{"compound": "C", "space_group": "Fd-3m", "system": "(Al_C + Mg_C) complex, energetically preferred configuration in each charge state", "method": "DD-r2SCAN", "relaxation volume (charge -1, Fermi level at the valence band top) [Å³]": 16.5, "relaxation volume (charge -1, Fermi level at the conduction band bottom) [Å³]": 15.6, "slope of the formation energy with tensile biaxial strain in the (001) plane (charge -1, Fermi level at the valence band top) [meV/%]": -863, "slope of the formation energy with tensile strain under uniaxial stress along [110] (charge -1, Fermi level at the valence band top, minimum over orientations) [meV/%]": -591, "slope of the formation energy with tensile strain under uniaxial stress along [110] (charge -1, Fermi level at the valence band top, maximum over orientations) [meV/%]": -264}
{"compound": "cubic (B1) AlN with 8.33% cation-site Si and 8.33% anion-site C substitution", "system": "zero external stress, random alloy modelled by one Al44Si4C4N44 SQS", "method": "r2SCAN+rVV10", "effective coordination number of Al": 6.0, "mean bond length of Al [Å]": 2.023, "effective coordination number of Si": 5.9, "mean bond length of Si [Å]": 1.965, "effective coordination number of N": 6.0, "mean bond length of N [Å]": 2.019}
{"compound": "a-GaZnO (Ga:Zn = 2:1)", "system": "O atom (bonded to 3 Ga; 3.79 Å from the defect) at interstitial H (charge +1; as a hydroxyl; nearest metals Ga at 2.3 Å, Ga at 2.4 Å, Ga at 2.6 Å, Zn at 2.6 Å and Zn at 3.0 Å)", "method": "DFT (r2SCAN)", "remark": "such values missed their lab check; a learned potential made the glass", "quadrupole coupling C_Q of ¹⁷O [MHz]": 5.81, "field-gradient asymmetry η": 0.41}
{"compound": "amorphous phase of In-Ga-Zn-O with 2:1:3 cation stoichiometry", "system": "O atom (bonded to 2 In, 1 Ga and 1 Zn; 3.06 Å from the defect) at interstitial H (charge -1; as H on metal; nearest metals In at 1.9 Å, In at 2.0 Å, In at 3.0 Å, Zn at 3.5 Å and Zn at 3.6 Å)", "method": "HSE06 on r2SCAN geometries", "remark": "such values missed their lab check; a learned potential made the glass; usually not the lowest form at this charge; includes a lasting rearrangement of the glass", "quadrupole coupling C_Q of ¹⁷O [MHz]": -2.67}
{"compound": "rearranged bare β-Ga2O3(010) after 2-for-1 replacement of oxygen by fluorine (10.2 O replaced per nm²)", "system": "reaction O(surface) + 2 HF(g) → 2 F(surface) + H2O(g), 1.37 nm² slab cell", "method": "HSE06//r2SCAN+rVV10", "remark": "not checked against measurements; a rebuilt layer, which a real surface needn't reach", "mean reaction energy (from 7.3 per nm² up to this coverage) [eV]": -0.57}
{"compound": "dissociation of adsorbed C6H6 into adsorbed cyclo[CCHCHCHCHCH] and adsorbed H on Pt(111)", "method": "optB88-vdW//rev-vdW-DF2", "remark": "the same calculation in rev-vdW-DF2 missed its lab check", "activation barrier from the adsorbed reactant [eV]": 1.64, "energy of the transition state relative to the gas-phase reactant [eV]": -0.19}
{"compound": "amorphous-phase GeSe", "system": "reaction Ge-Se + H2O → Ge-OH + H-Se of one molecule with one Ge-Se bond, at one Ge–Se bond (2.43 Å) chosen for its low-lying transition state, where the attacked Ge has 2 Se and 2 Ge neighbors and the leaving Se has 2 Ge neighbors and a bond angle of 94°", "method": "transition-state theory on r2SCAN+rVV10", "remark": "not checked against measurements; a learned potential made the glass; the highest of 2 saddles; no tunnelling or back reaction", "log10 of the prefactor in s⁻¹ (including the zero-point term, 900 °C)": 12.7}
{"compound": "Ti", "space_group": "P63/mmc", "system": "Fe migration by the interstitial mechanism", "method": "RPBE on r2SCAN geometries", "remark": "not checked against measurements", "solution energy at the highest saddle (against bulk Fe) [eV]": 1.30}
{"compound": "amorphous phase of In-Ga-Zn-O with 1:3:2 cation stoichiometry", "system": "In atom (with a share of the trapped electrons; neighbours O at 2.10, 2.21, 2.23 and 2.56 Å; nearest metal Zn at 2.57 Å; 2.73 Å from the defect) at interstitial H (charge -1; as a hydroxyl; nearest metals Zn at 2.4 Å, Zn at 2.4 Å, Zn at 2.4 Å, Ga at 2.6 Å and In at 2.7 Å)", "method": "DFT (r2SCAN)", "remark": "a learned potential made the glass; metals trap two of the electrons, and in HSE06 such forms are almost never as stable as charge +1; includes a lasting rearrangement of the glass", "gain of s electrons in the atom's sphere (relative to the same atom without the defect)": 0.22}
{"compound": "CH3CH(CH3)OH* dissociation to CH3CH(CH3)O* + H* on PF3/Ir(111) with 2.9 PF3 species/nm²", "system": "slab cell with a surface area of 1.03 nm²", "method": "harmonic transition-state theory on optB88-vdW//rev-vdW-DF2", "remark": "the same calculation in rev-vdW-DF2 missed its lab check on clean surfaces' barriers; any barrier to entering the layer is left out; may be too fast, as any rise to the separated fragments isn't counted", "log10 of the reaction probability per collision from the gas (300 °C, if the layer doesn't block it)": -0.8}
{"compound": "a bilayer of ZrSSe (S-Zr-Se from the bottom) on GaSe sliding from AbbA BcA to AbbA CaB stacking", "system": "sites lettered from the bottom, anions in capitals, strained to a common lattice", "method": "rev-vdW-DF2", "remark": "not checked against measurements; sensitive to the choice of valence shells", "interlayer binding energy (in AbbA BcA stacking) [meV/Å²]": 17.28, "sliding barrier (out of AbbA BcA stacking) [meV per unit cell]": 21.29, "sliding barrier per area (out of AbbA BcA stacking) [meV/Å²]": 1.750, "sliding barrier (out of AbbA CaB stacking) [meV per unit cell]": 5.96, "peak interlayer shear stress (out of AbbA BcA stacking) [MPa]": 339}
{"compound": "one Mn adatom at the A step of Os(0001), the step with a square microfacet", "method": "transition-state theory on RPBE with r2SCAN+rVV10's prefactor", "remark": "the same calculation in r2SCAN+rVV10 missed its lab check on barriers", "rate per path of hopping along the step's foot (25 °C) [s⁻¹]": 200, "rate per path of hopping along the step's foot (100 °C) [s⁻¹]": 24000, "rate per path of hopping along the step's foot (250 °C) [s⁻¹]": 5.8e+06, "rate per path of hopping along the step's foot (400 °C) [s⁻¹]": 1.2e+08}